Task: estimate the rev-vdW-DF2 result for Ti(CH3CH(CH3)O)4 adsorbed on Si-terminated C54-TiSi2(111) precovered with 7.7 CH3 per nm² (A = 1.82 nm²) (remark: the surface itself rearranges; an adsorbed state may be short-lived).
Answer: longest intra-adsorbate C-C bond length 1.53 Å, maximum Ti-O bond length within the adsorbate 1.83 Å and r(C–O) within the adsorbate 1.42 Å